Calculated properties

With r²SCAN+U, we obtain for Ac3Al2MoO9 in P-3m1 an electrons per atom (filled shells, Al 3p) of 0.6, a band centre from the valence band top (filled shells, Al 3p) of -5.50 eV, an electrons per atom (filled shells, Ac 6d) of 1.0, a band centre from the valence band top (filled shells, Ac 6d) of -4.30 eV, an electrons per atom (filled shells, Ac 5f) of 0.4 and a band centre from the valence band top (filled shells, Ac 5f) of -3.85 eV.
With r²SCAN, we obtain for BaIrAl2 in R-3m an electrons per atom (filled shells, Ba 5p) of 6.0, a band centre from the Fermi level (filled shells, Ba 5p) of -14.03 eV, an electrons per atom (filled shells, Ir 5d) of 8.3, a band centre from the Fermi level (filled shells, Ir 5d) of -2.66 eV, an electrons per atom (filled shells, Al 3p) of 2.4 and a band centre from the Fermi level (filled shells, Al 3p) of -3.07 eV.
With r²SCAN, we obtain for HfTaCAs in P-3m1 an electrons per atom (filled shells, As 4p) of 3.7 and a band centre from the Fermi level (filled shells, As 4p) of -3.95 eV.
Calculations on Ti2CrPd in P4/mmm with r²SCAN yield an electrons per atom (filled shells, Ti 3d) of 2.8, a band centre from the Fermi level (filled shells, Ti 3d) of -1.89 eV, an electrons per atom (filled shells, Cr 3d) of 5.3, a band centre from the Fermi level (filled shells, Cr 3d) of -1.57 eV, an electrons per atom (filled shells, Pd 4d) of 9.2 and a band centre from the Fermi level (filled shells, Pd 4d) of -4.16 eV.
Calculations on Rh4Sn3Sb in Pm with r²SCAN yield an electrons per atom (filled shells, Sb 5s) of 1.5, a band centre from the Fermi level (filled shells, Sb 5s) of -10.04 eV, an electrons per atom (filled shells, Sb 5p) of 3.1 and a band centre from the Fermi level (filled shells, Sb 5p) of -3.94 eV.
Calculations on CaCrRhP2 in I-4m2 with r²SCAN yield an electrons per atom (filled shells, Cr 3d) of 5.2, a band centre from the Fermi level (filled shells, Cr 3d) of -2.28 eV, an electrons per atom (filled shells, Rh 4d) of 8.4, a band centre from the Fermi level (filled shells, Rh 4d) of -3.37 eV, an electrons per atom (filled shells, P 3p) of 3.8 and a band centre from the Fermi level (filled shells, P 3p) of -4.79 eV.
Calculations on Cs4KF5 in I4/m with r²SCAN yield an electrons per atom (filled shells, Cs 5p) of 5.9, a band centre from the valence band top (filled shells, Cs 5p) of -5.39 eV, an electrons per atom (filled shells, K 3p) of 6.0, a band centre from the valence band top (filled shells, K 3p) of -10.43 eV, an electrons per atom (filled shells, F 2p) of 5.8 and a band centre from the valence band top (filled shells, F 2p) of -0.51 eV.
With r²SCAN, we obtain for Y3Co3Ni in Cmcm an electrons per atom (filled shells, Y 4d) of 2.2, a band centre from the Fermi level (filled shells, Y 4d) of -2.05 eV, an electrons per atom (filled shells, Co 3d) of 7.8, a band centre from the Fermi level (filled shells, Co 3d) of -2.23 eV, an electrons per atom (filled shells, Ni 3d) of 8.8 and a band centre from the Fermi level (filled shells, Ni 3d) of -2.20 eV.
Calculations on Cd2ZnSe3 in Imm2 with r²SCAN+rVV10 yield an electrons per atom (filled shells, Cd 4d) of 10, a band centre from the valence band top (filled shells, Cd 4d) of -7.95 eV, an electrons per atom (filled shells, Zn 3d) of 10, a band centre from the valence band top (filled shells, Zn 3d) of -6.33 eV, an electrons per atom (filled shells, Se 4p) of 5.2 and a band centre from the valence band top (filled shells, Se 4p) of -2.21 eV.
With r²SCAN, we obtain for K2BaZn2O4 in C2/m an electrons per atom (filled shells, K 3p) of 6.0, a band centre from the valence band top (filled shells, K 3p) of -12.84 eV, an electrons per atom (filled shells, Ba 5p) of 5.9, a band centre from the valence band top (filled shells, Ba 5p) of -10.67 eV, an electrons per atom (filled shells, Zn 3d) of 9.9 and a band centre from the valence band top (filled shells, Zn 3d) of -5.02 eV.
Calculations on Y6AsTe3Se2 in C2/m with r²SCAN+rVV10 yield an electrons per atom (filled shells, Y 4d) of 2.2, an electrons per atom (filled shells, As 4s) of 1.5, a band centre from the Fermi level (filled shells, As 4s) of -11.70 eV, an electrons per atom (filled shells, As 4p) of 3.9, a band centre from the Fermi level (filled shells, As 4p) of -3.63 eV and an electrons per atom (filled shells, Te 5s) of 1.6.
Calculations on Pd3AuP8 in R-3 with r²SCAN yield an electrons per atom (filled shells, Pd 4d) of 8.9, a band centre from the Fermi level (filled shells, Pd 4d) of -4.98 eV, an electrons per atom (filled shells, Au 5d) of 9.2, a band centre from the Fermi level (filled shells, Au 5d) of -6.53 eV, an electrons per atom (filled shells, P 3p) of 3.5 and a band centre from the Fermi level (filled shells, P 3p) of -4.49 eV.